Formula; Space group; System; Method; Result
Ta3ZrBe8; #69; -; HSE06; "N(E) within ~0.4 eV of E_F 0.276 states/eV per atom; Hill shear modulus 148.0 GPa; aggregate Young's modulus Y (VRH) 342.1 GPa; isotropic Poisson ratio (VRH) 0.156; polycrystalline longitudinal elastic wave velocity v_l 6.618 km s⁻¹; transverse wave speed c_T in a polycrystalline solid 4.225 km s⁻¹"
Al3RuHf2; #194; -; HSE06; N(E) within ~0.4 eV of E_F 0.540 states/eV per atom
Sn4S5Se2Te; P3m1; -2.25% uniaxial strain along [11-20]; r²SCAN+D3(BJ); "N(E) within ~0.4 eV of E_F 0.139 states/eV per atom; strain-induced change in total energy 4.158 meV atom⁻¹; σ (uniaxial, tension positive) -2.317 GPa"
In8AuSc2; #123; -; PBEsol; N(E) within ~0.4 eV of E_F 0.437 states/eV per atom
Mo4Hf3N7; #12; constrained to the Hf3V4N7 lattice; vdW-DF2; N(E) within ~0.4 eV of E_F 0.455 states/eV per atom
orthorhombic Mo2C; -; (100) in-plane biaxial strain of +1%; r²SCAN; "N(E) within ~0.4 eV of E_F 0.538 states/eV per atom; strain-induced change in total energy 3.386 meV atom⁻¹; avg. in-plane stress (+ = tension) 4.550 GPa"
ZrMo2S8; C2/m; -; r²SCAN-L; N(E) within ~0.4 eV of E_F 0.203 states/eV per atom
Co6ZrP4; #187; ε_biax = +2.4% in the (10-10) plane, all other strains zero; PBEsol; "N(E) within ~0.4 eV of E_F 0.717 states/eV per atom; strain-induced change in total energy 21.33 meV atom⁻¹; avg. in-plane stress (+ = tension) 12.16 GPa"
PtPdY3La2; #2; -; PBEsol; N(E) within ~0.4 eV of E_F 1.148 states/eV per atom
Ca3Ni8Ga; R3m; at 5 GPa; PBEsol; N(E) within ~0.4 eV of E_F 0.759 states/eV per atom
ordered Ti0.25Zr0.75SSe; #156; -; optB88-vdW; N(E) within ~0.4 eV of E_F 0.454 states/eV per atom
In3B3N4Sb2; #38; -; rev-vdW-DF2; N(E) within ~0.4 eV of E_F 0.194 states/eV per atom